DFT results

1. MoIrSiGe (Pmm2), at 6 GPa: WC density of states within about 0.4 eV of the Fermi level 0.522 states/eV per atom
2. Cd3SSeTe (P3m1), (0001)-plane biaxial strain: +1.5%: r2SCAN meta-GGA lowest optical phonon at the zone centre (negative if imaginary) 28.27 cm⁻¹
3. BiRuO3 (R3c), at 5 GPa: AM05 calculated band gap 0.0 eV
4. ordered Ta1.5Nb0.5O5 (Pmm2), (100)-plane biaxial strain: +2%: DFT (PBE) mean electron mass 0.61 m_e
5. BaSrNb2O6 (Fm-3m): DFT (PBE) (remark: doubtful: it includes the strain energy of another functional's geometry) energy of formation -2.8 eV/atom
6. AlCl3 (C2/m): HSE06 hybrid DFT calculated band gap 6.6 eV
7. gamma-TiAl: DFT (PBEsol) elastic Debye temperature 564.2 K
8. tetragonal PbTiO3, under biaxial strain of +3% in the (110) plane, other dimensions fixed: DFT (PBEsol) lowest optical phonon at the zone centre (negative if imaginary) 83.02 cm⁻¹, mean electronic relative permittivity 6.762, long-wavelength refractive index (mean over directions) 2.600; vs lab value: unstrained PbTiO3 (P4mm): electronic permittivity = 7 (300 K); unstrained PbTiO3 (tetragonal, P4mm): refractive index = 2.75 (at 589 nm)